Computed values

[r²SCAN] monoclinic BaVAg6 (C2/m, No. 12): calculated band gap = 0.0 eV
[r2SCAN with spin-orbit coupling in second variation] Mn2TlAs2 (I4/mmm): orbital moment of the most magnetic atom in r2SCAN = 0.017 μB
[HSE06] K3RuNb2O6(BO3)2 (Ima2): calculated band gap = 2.2 eV
[r2SCAN+rVV10] orthorhombic Lu2SnO4 (P212121, No. 19): calculated band gap = 1.7 eV